- Ti$_3$GaC$_2$ MAX phase(10-10): DFT (r2SCAN) E$_{vac}$ − E$_F$ 3.86 eV
- SrZn$_5$(30-31) (space group P6/mmm, no. 191): DFT (r2SCAN) E$_{vac}$ − E$_F$ 3.44 eV